DFT results

According to DFT (r2SCAN), PbTlRbF₆ in P312, No. 149 has an average QTAIM charge of Rb of 0.93 e, an average QTAIM charge of Tl of 1.92 e, an average QTAIM charge of Pb of 1.62 e and an average QTAIM charge of F of -0.74 e.
According to DFT (r2SCAN), Co₅Fe₃ in Cmmm, No. 65 has an average QTAIM charge of Fe of 0.26 e and an average QTAIM charge of Co of -0.16 e.
At the DFT (r2SCAN) level, Sn₃AuPd₄Sr₂ in P4̄m2, No. 115 shows an average QTAIM charge of Sr of 1.44 e, an average QTAIM charge of Pd of -0.74 e, an average QTAIM charge of Au of -0.60 e and an average QTAIM charge of Sn of 0.22 e.
According to DFT (r2SCAN), Au₆Ca₂Ge in P3̄m1, No. 164 has an average QTAIM charge of Ca of 1.48 e, an average QTAIM charge of Au of -0.56 e and an average QTAIM charge of Ge of 0.41 e.
At the r²SCAN+rVV10 level, NbTeSe in P3m1, No. 156 shows an average QTAIM charge of Nb of 1.40 e, an average QTAIM charge of Te of -0.55 e and an average QTAIM charge of Se of -0.84 e.
At the DFT (r2SCAN) level, SnV₂Ta in P4/mmm, No. 123 shows an average QTAIM charge of Ta of -0.05 e, an average QTAIM charge of V of 0.41 e and an average QTAIM charge of Sn of -0.77 e.
According to DFT (r2SCAN), Zn₂Au₈Sc in C2/m, No. 12 has an average QTAIM charge of Sc of 1.72 e, an average QTAIM charge of Au of -0.38 e and an average QTAIM charge of Zn of 0.66 e.
According to r²SCAN+rVV10, C₈H₉BO₅ in P1̄, No. 2 has an average QTAIM charge of C of 0.24 e, an average QTAIM charge of H of 0.26 e, an average QTAIM charge of B of 2.30 e and an average QTAIM charge of O of -1.31 e.
According to DFT (r2SCAN), SrYAuSi3 in Fmmm has an average QTAIM charge of Sr of 1.35 e, an average QTAIM charge of Y of 1.75 e, an average QTAIM charge of Au of -1.71 e and an average QTAIM charge of Si of -0.46 e.
At the DFT (r2SCAN) level, AcCmN₂ in R3̄m, No. 166 shows an average QTAIM charge of Ac of 1.89 e, an average QTAIM charge on Cm of 1.80 e and an average QTAIM charge of N of -1.84 e.
At the DFT (r2SCAN) level, AlTi₂Zr in Cmcm, No. 63 shows an average QTAIM charge of Zr of 0.49 e, an average QTAIM charge of Ti of 0.40 e and an average QTAIM charge of Al of -1.29 e.
According to DFT (r2SCAN), Al₄NiThSi₂ in P4/mmm, No. 123 has an average QTAIM charge of Th of 1.62 e, an average QTAIM charge of Ni of -3.95 e, an average QTAIM charge of Al of 1.68 e and an average QTAIM charge of Si of -2.20 e.
According to DFT (r2SCAN), RhNb₁₅ in Pm3̄m, No. 221 has an average QTAIM charge of Nb of 0.10 e and an average QTAIM charge of Rh of -1.49 e.
According to DFT (r2SCAN), Sb₅O₁₀P in P2₁2₁2₁, No. 19 has an average QTAIM charge of Sb of 2.00 e, an average QTAIM charge of P of 3.86 e and an average QTAIM charge of O of -1.38 e.
At the DFT (r2SCAN) level, ullmannite-type PdSbS in P213 shows an average QTAIM charge of Pd of -0.09 e, an average QTAIM charge of Sb of 0.82 e and an average QTAIM charge of S of -0.73 e.
According to DFT (r2SCAN), AlCa₄P in P2/c, No. 13 has an average QTAIM charge of Ca of 1.32 e, an average QTAIM charge of Al of -3.03 e and an average QTAIM charge of P of -2.26 e.